Relaxed structures from a DFT study of gaseous Nb(SiMe3)Cl4; name: tetrachloro(trimethylsilyl)niobium

They can include metastable forms and fragments. An ion may have rearranged or come apart. Learned potentials proposed many of the starting structures.

The neutral form of Nb(SiMe3)Cl4 (3 C, 4 Cl, 9 H, 1 Nb and 1 Si atoms, singlet), relaxed in ωB97X-D3(BJ):
18
pbc="F F F"
Nb 2.169 0.625 0.541
C -0.497 -1.687 0.789
Si -0.293 -0.051 -0.103
C -0.613 -0.314 -1.926
C -1.481 1.274 0.48
H 0.258 -2.416 0.456
H -1.49 -2.101 0.545
H -0.42 -1.58 1.88
H -0.023 -1.145 -2.337
H -0.394 0.588 -2.517
H -1.683 -0.553 -2.052
H -1.558 1.323 1.574
H -1.177 2.267 0.113
H -2.479 1.058 0.064
Cl 2.667 2.818 0.286
Cl 1.049 0.899 2.534
Cl 3.453 -1.073 1.331
Cl 2.513 0.068 -1.656

The cation of Nb(SiMe3)Cl4 (3 C, 4 Cl, 9 H, 1 Nb and 1 Si atoms, charge +1, doublet), relaxed in ωB97X-D3(BJ):
18
pbc="F F F"
Nb 2.711 0.713 1.263
C -0.304 -1.546 0.652
Si -0.634 -0.127 -0.478
C -0.996 -0.568 -2.227
C -1.578 1.288 0.218
H 0.458 -2.227 0.244
H -1.242 -2.121 0.748
H -0.015 -1.229 1.664
H -0.287 -1.312 -2.619
H -0.988 0.317 -2.881
H -2.007 -1.008 -2.271
H -1.191 1.609 1.195
H -1.582 2.147 -0.47
H -2.625 0.967 0.359
Cl 4.069 2.471 1.117
Cl 1.215 1.211 2.865
Cl 3.54 -1.347 1.385
Cl 1.454 0.761 -0.764

The anion of Nb(SiMe3)Cl4 (3 C, 4 Cl, 9 H, 1 Nb and 1 Si atoms, charge -1, doublet), relaxed in ωB97X-D3(BJ):
18
pbc="F F F"
Nb 2.171 0.615 0.517
C -0.675 -1.659 0.822
Si -0.231 -0.069 -0.097
C -0.554 -0.384 -1.93
C -1.424 1.289 0.451
H -0.013 -2.484 0.514
H -1.718 -1.952 0.608
H -0.558 -1.518 1.907
H 0.098 -1.187 -2.307
H -0.336 0.517 -2.523
H -1.607 -0.673 -2.097
H -1.318 1.476 1.53
H -1.211 2.231 -0.078
H -2.468 0.998 0.238
Cl 2.292 2.943 0.441
Cl 1.358 0.714 2.788
Cl 3.348 -1.338 1.003
Cl 2.845 0.481 -1.788

The neutral form of Nb(SiMe3)Cl3 (3 C, 3 Cl, 9 H, 1 Nb and 1 Si atoms, doublet), relaxed in ωB97X-D3(BJ):
17
pbc="F F F"
Nb 1.537 1.789 -0.45
C -1.795 0.543 -0.227
Si -0.067 -0.143 0.025
C 0.255 -1.562 -1.159
C 0.158 -0.709 1.8
H -1.94 0.893 -1.26
H -2.541 -0.243 -0.022
H -1.991 1.387 0.452
H 1.273 -1.963 -1.033
H -0.458 -2.383 -0.976
H 0.141 -1.238 -2.205
H -0.565 -1.508 2.038
H -0.007 0.121 2.504
H 1.171 -1.106 1.968
Cl 0.651 3.26 1.057
Cl 0.765 2.24 -2.546
Cl 3.412 0.622 0.034

The cation of Nb(SiMe3)Cl3 (3 C, 3 Cl, 9 H, 1 Nb and 1 Si atoms, charge +1, singlet), relaxed in ωB97X-D3(BJ):
17
pbc="F F F"
Nb 1.486 1.732 -0.433
C -1.848 0.558 -0.237
Si -0.183 -0.215 0.053
C 0.291 -1.52 -1.181
C 0.165 -0.661 1.823
H -1.973 0.909 -1.272
H -2.614 -0.216 -0.054
H -2.048 1.392 0.453
H 1.323 -1.875 -1.038
H -0.381 -2.383 -1.031
H 0.167 -1.181 -2.219
H -0.518 -1.483 2.102
H -0.026 0.175 2.512
H 1.193 -1.021 1.969
Cl 0.733 3.113 1.11
Cl 0.893 2.067 -2.529
Cl 3.339 0.61 -0.028

The anion of Nb(SiMe3)Cl3 (3 C, 3 Cl, 9 H, 1 Nb and 1 Si atoms, charge -1, triplet), relaxed in ωB97X-D3(BJ):
17
pbc="F F F"
Nb 1.584 1.855 -0.468
C -1.867 0.451 -0.187
Si -0.041 -0.045 0.01
C 0.197 -1.547 -1.132
C 0.105 -0.732 1.778
H -2.065 0.797 -1.215
H -2.543 -0.395 0.031
H -2.117 1.279 0.498
H 1.218 -1.952 -1.03
H -0.52 -2.355 -0.898
H 0.058 -1.257 -2.187
H -0.611 -1.554 1.957
H -0.088 0.062 2.518
H 1.124 -1.115 1.96
Cl 0.865 3.443 1.136
Cl 1.061 2.305 -2.734
Cl 3.639 0.76 -0.037
